Calculated properties

| formula | space group | system | method | remark | net spin within the atom's Voronoi cell [electrons] | integrated s spin density inside the atomic PAW sphere [electrons] | p-projected spin magnetization within the atom's PAW sphere [electrons] | d-projected spin magnetization within the atom's PAW sphere [electrons] |
|---|---|---|---|---|---|---|---|---|
| diamond cubic Si | Fd-3m, No. 227 | substitutional Cu, charge 0, spin 1/2, about Cs symmetry, nucleus: Si with 4 Si at 2.36 to 2.37 Å, 4.46 Å from the atom with the most spin, mean of 2 alike | HSE | not the lowest state that a search found; not HSE06's ground state; may be spin-contaminated; sensitive to the k-mesh | 0.030 | 0.002 | 0.011 | 0.002 |